Calculated properties

## α-Al2O3 (No. 167), Zr_Al–Zr_Al pair, charge -1, spin 1/2, about Ci symmetry, nucleus: O with 3 Al at 1.82 to 2.11 Å and 1 Zr at 2.15 Å, 2.15 Å from the atom with the most spin, mean of 2 alike
DFT-HSE06 results
a_iso(¹⁷O): -2.51 MHz
anisotropic ¹⁷O hyperfine coupling constant b (A∥ = a + 2b): -3.92 MHz
electric quadrupole interaction constant eQV_zz/h of O-17: 2.84 MHz
ηQ: 0.59
net spin within the atom's Voronoi cell: 0.045 electrons
p-orbital spin population in the atom's PAW sphere: 0.012 electrons

## polar orthorhombic (Pca21) ZrO2 with Mg on 3.12% of the cation sites, compensating vacancies on 1.56% of the O sites and uncompensated vacancies on 1.56% of the O sites, stress-free, one quasi-random Zr31MgO62 cell, single domain, axis 1 the long one and 3 along the polarization as counted from fluorite
DFT-PBEsol results
remark: not checked against measurements
piezoelectric tensor component d33: -3.0 pm/V
piezoelectric tensor component d31: -1.4 pm/V
piezoelectric tensor component d32: -3.0 pm/V
piezoelectric tensor component d15: -2.5 pm/V
piezoelectric tensor component d24: 10.9 pm/V
d33,f piezo coefficient of a clamped thin film (c-axis direction): -4.44 pm/V

## rutile TiO2 with 2 La for Ti and 1 O vacancy in 8 formula units, lowest arrangement found, (101) film clamped to the lattice of SnO2, space group P1, the ideal rutile cell's axes
DFT-PBEsol results
remark: not checked against measurements; the rutile cell is probably only metastable; the rutile cell is partly reconstructed; for one orientation of the dopants; the film keeps a shear from its dopants' order
lattice parameter a: 5.046 Å
b-axis length: 4.811 Å
c-axis length: 3.156 Å

## Th substituting for Ir at the Σ9 (221)[1-10] symmetric tilt grain boundary in fcc Ir, one Th atom per 0.45 nm² of boundary, pulled along its normal at 0 K with the lateral lattice held, 76-site bicrystal 5.4 Å across at its narrowest with boundaries 13 Å apart
DFT-r2SCAN results
remark: not checked against measurements
last normal stress before it first gives way: 16.7 GPa

## ordered Ga0.5Al0.5Sb (No. 115), Pt_Ga, an ordered alloy
DFT-HSE06 results
remark: a lower state may be missing
zero-phonon line (ZPL) for electron capture at q = 0: 0.62 eV
dFC (electron capture, initial charge state 0): 0.12 eV
average vibrational quantum for electron capture by a centre of charge 0: 20 meV
lower limit of the Huang-Rhys parameter for electron capture at q = 0: 5.9
classical barrier height Eb for radiationless electron capture at defect charge 0: 0.53 eV
PL peak position for radiative electron capture by the 0 charge state: 0.50 eV

## the reaction (CH3)3CNH2* → CH3C(CH2)(CH3)NH2* + H* on Rh(111) precovered with 3.0 CH2CHCH2 per nm², 1.01 nm² cell
RPBE//rev-vdW-DF2 results
remark: the layer rearranges into a higher form than its reference, and a lower one may exist; the reactant is unbound in this method, so this means little
ETS − EIS, with the adsorbed reactant as initial state: 1.38 eV

## a parallel bilayer of MgBr2 on GaSe in AbbA AbC stacking, sites lettered from the bottom, anions in capitals, strained to a common lattice
rev-vdW-DF2 results
remark: not checked against measurements
potential step (top vacuum minus bottom vacuum): 46.5 mV

## 4H-SiC, Mg_Si–C_Si pair, 4H polytype, charge +1, spin 3/2, on the hexagonal site of Si and the quasi-cubic site of Si, about Cs symmetry
DFT-HSE06 results
total spin population on the C atoms: 2.79 electrons
total spin population on the Mg atoms: 0.10 electrons
total spin population on the Si atoms: 0.11 electrons

## reactant complex (RC) of the protolysis BCl2OH(g) + H2O(g) → BCl(OH)2(g) + HCl(g), singlet
ωB97X-D3(BJ) results
boron–chlorine distance for the bond that the reaction cleaves: 1.78 Å
B–Cl Mayer BO (bond cleaved in the reaction): 1.18
hydrogen–oxygen distance for the bond that the reaction cleaves: 0.97 Å
H–O Mayer BO (bond cleaved in the reaction): 0.98
r_B–O (bond formed during the reaction): 3.40 Å
MBO of the B–O bond that forms in the reaction: 0.00

## the aqueous half-reaction [Fe(CN)2(H2O)4]⁺ + e⁻ ⇌ [Fe(CN)2(H2O)4], ligand, in any protonation state: cyanide
LC-ωPBE-D3(BJ)/SMD//B3LYP-D4 with no outer waters and a literature proton hydration energy results
remark: the same calculation in ωB97M-V/SMD missed its lab check; the method's mean absolute error on like measurements is 0.44 V
standard electrode potential relative to the standard hydrogen electrode (SHE): 1.29 V

## Ti(CH3)2Cp2 adsorbed on Si/Ti-terminated Ti5Si3(0001)
detailed balance with unit sticking on r2SCAN+rVV10//rev-vdW-DF2 results
remark: the same calculation in rev-vdW-DF2 missed its lab check on binding energies; run without spin, with rev-vdW-DF2's change with spin added; the program warned about an electronic state
lg(k_des/s⁻¹) at T = 200 °C: -2.3
lg(k_des/s⁻¹) at T = 300 °C: 1.3
lg(k_des/s⁻¹) at T = 400 °C: 3.7

## GaMe3 adsorbed on bare rutile GeO2(110), coverage 0.93 per nm², reacted: split into GaC2H6 (on O) and CH3 (on Ge), 1 Ga-C bond opened
HSE06-D3//r2SCAN+rVV10 results
remark: not checked against measurements; depends on the slab's thickness; other products may be lower
adsorption energy of the reacted state relative to the gas-phase molecule (negative if exothermic): -2.74 eV

## beta-Si3N4, Ag_Si, charge -1, spin 1, about Cs symmetry, nucleus: N with 3 Si at 1.72 to 1.74 Å, 4.62 Å from the atom with the most spin
DFT-HSE06 results
p-orbital spin population in the atom's PAW sphere: 0.034 electrons

## clean GaN (11-20) facet, neutral Ca atom on Ga's site, 1.14 nm² cell
r2SCAN+rVV10 results
Bader charge of the Ca atom in the second atomic layer: 1.46 e
Bader charge of Ca in the third atomic layer: 1.45 e
QTAIM charge of the Ca atom in the fourth atomic layer: 1.45 e
atoms-in-molecules charge of Ca, fifth atomic layer: 1.45 e

## Si-H oxidation in Si(OSiH3)2(SiH3)-H by H2O2 with HCl in water (Si native oxide cluster model), 3 further explicit waters, etchant at 1 mol/L, its parts already together, one-step oxidation
B3LYP-D4/C-PCM results
remark: this method missed its lab check
free energy difference at 25 °C between the two points that fix the ωB97M-V barrier (upper minus lower): 114.1 kJ/mol

## reaction Ru(C6H6)(tmm)* → Ru(tmm)* + C6H6* on Ru(0001) precovered with 10.1 H per nm², 1.59 nm² cell, tmm: trimethylenemethane
harmonic transition-state theory on RPBE//rev-vdW-DF2 results
remark: the search may have missed a lower arrangement of the layer; DFT didn't follow the whole path; may be too fast, as any rise to the separated fragments isn't counted; the reactant is unbound in this method, so this means little
lg(k_fwd/s⁻¹) at 200 °C: 3.8
lg(k_fwd/s⁻¹) at 300 °C: 5.4
lg(k_fwd/s⁻¹) at 400 °C: 6.5